Calculated properties

Formula	Symmetry	System	Method	Remark	Density of states N(E) averaged over approximately E_F ± 0.4 eV [states/eV per atom]
Zr3Nb3Hg2	R-3, No. 148	2 + 2 superlattice	DFT (PBEsol)	-	0.995
In4N2SbAs	Pmm2, No. 25	2 + 2 superlattice	DFT (PBEsol)	-	0.279
BiRuO3	R3c, No. 161	-	DFT (PBEsol)	doubtful	0.624
TaNbS2F4	P4/mmm, No. 123	1 + 1 superlattice	r²SCAN+rVV10	-	0.447
CeLaTa2Se2	P4mm	-	DFT-LDA	-	1.544
AgAuCuIn	Pmm2, No. 25	1 + 1 superlattice	DFT (PBE)	-	0.296
Ti2AgCu	P4mm, No. 99	-	PW91	-	0.645
CoPtSi2	P4mm	-	DFT (PBEsol)	doubtful	0.479
NbCrAlC	P63mc	-	DFT-LDA	-	0.584
TiTaSi4	F222, No. 22	-	WC	-	0.288
Lu2Au2SnGe	P3m1	1 + 1 superlattice	optB88-vdW	-	0.181
ZrSeTe	C2/m, No. 12	-	PBE+D3(BJ)	-	0.246
hcp elemental lithium	P63/mmc, No. 194	-	LAK	-	0.419
TaAsP	P4/mmm, No. 123	1 + 1 superlattice	r2SCAN meta-GGA	-	0.406
Zr2SSe3	P-3m1	-	rVV10	doubtful	0.267
Mg3Sb2As2P2	P-42m, No. 111	2 + 2 superlattice	rVV10	-	0.271